First-principles data

formula & space group & case & functional & remark & electron affinity χ [eV] \\
\hline
monoclinic Al3 In1 P4(0 1 0) surface & No. 8 & 5.9 Å thick layer & HISS & - & 4.17 \\
monoclinic Hf2 Pt1 S3 Se3 & No. 8 & free-standing 2D crystal, layer count 2 & rVV10 & doubtful & 4.97 \\
Be1 Se1 & - & free-standing 2D crystal & vdW-DF-cx & - & 2.77 \\
tetragonal Fr1 In1 O2(1 1 0) surface & No. 122 & 6.7 Å thick layer & HISS & - & 2.35 \\